First-principles data

DFT (r2SCAN) gives substitutional Mo at the Σ5(310)[001] symmetric tilt grain boundary in fcc Cu (one Mo atom per 0.20 nm² of boundary, pulled along its normal at 0 K with the lateral lattice held, 40-site bicrystal 3.6 Å across at its narrowest with boundaries 12 Å apart) (remark: not checked against measurements) a relative change in theoretical tensile strength from the clean GB of 21.7 %.